Simulation summary

Q: What does HSE06 give for an O vacancy near the o-HfO2(100)/a-Al2O3 interface (0.0 Å into the amorphous Al2O3 from interface 1, total charge +1, reaction: H in the O vacancy → the vacancy + H on a nearby anion) (remark: one path at one site in one model; not checked against measurements)?
A: The forward reaction barrier is 2.69 eV.

Task: estimate the rev-vdW-DF2 result for an ordered monolayer of the alcohol C8H18O (R-OH → RO* + H*, R = octyl, H* on a surface anion) on bare (001) surface of the monoclinic polymorph of ZrO2 (surface density 3.73 molecules per nm², 1 in each cell) (remark: not checked against measurements; the surface may rebuild to a lower form).
Answer: ΔE_rxn per molecule (vs uncoated surface + gas, negative if favourable) -2.52 eV and areal reaction energy ΔE/A (uncoated surface and gas as reference, ΔE < 0 favorable) -9.4 eV/nm²

Q: What does HSE06 on r²SCAN geometries give for an O atom (bonded to 3 Ga; 2.73 Å from the defect) at an O vacancy with one H 3.1 Å away (charge -1; as H on metal; the missing O was bonded to 3 Ga; the metals nearest to the vacant site are Ga at 1.6 Å, Ga at 2.3 Å, Ga at 2.6 Å, Ga at 3.0 Å and Zn at 3.2 Å) in amorphous indium gallium zinc oxide with an atomic ratio of In:Ga:Zn = 1:4:1 (remark: such values missed their lab check; a learned potential made the glass; it may ionize in a larger cell; metals trap two of the electrons, and in HSE06 such forms are almost never as stable as charge +1; includes a lasting rearrangement of the glass)?
A: The nuclear quadrupole coupling constant C_Q of ¹⁷O is 5.74 MHz.

Q: What does optB88-vdW//rev-vdW-DF2 give for an adlayer of dmap on Al-terminated NiAl(100) (1.49 nm² cell, dmap: 1-dimethylamino-2-propoxide) (remark: not checked against measurements)?
A: The average formation energy ΔE_form per adsorbed species at 0.7 adsorbates/nm², with gaseous CH4, H2O, NH3 and H2 as references is 1.60 eV, the average formation energy ΔE_form per adsorbed species at 1.3 adsorbates/nm², with gaseous CH4, H2O, NH3 and H2 as references is 1.68 eV, the average formation energy ΔE_form per adsorbed species at 2.0 adsorbates/nm², with gaseous CH4, H2O, NH3 and H2 as references is 1.77 eV, the average formation energy ΔE_form per adsorbed species at 2.7 adsorbates/nm², with gaseous CH4, H2O, NH3 and H2 as references is 1.92 eV, the average formation energy ΔE_form per adsorbed species at 3.3 adsorbates/nm², with gaseous CH4, H2O, NH3 and H2 as references is 2.18 eV and the average formation energy ΔE_form per adsorbed species at 4.0 adsorbates/nm², with gaseous CH4, H2O, NH3 and H2 as references is 2.32 eV.